We ran r2SCAN ΔSCF on r2SCAN+rVV10 geometries on a surface Ti atom (bonded to 5 N, and to Xe of the adsorbate; 0.1 Å below the adsorbate-free surface's top heavy atom) beside reacted XeF2 (split into Xe (on Ti) and 2 × F (on Ti)) on pristine TiN (100) facet (coverage 0.86 per nm²) (remark: its lab check passed, but had no case like this; other products may be lower) and found that its Ti 2p3/2 CLS relative to the substrate component is 0.08 eV, its Ti 2p3/2 initial-state shift vs. the substrate line is 0.13 eV and its final-state relaxation term in BE(Ti 2p3/2) − BE(substrate Ti 2p3/2) is -0.05 eV.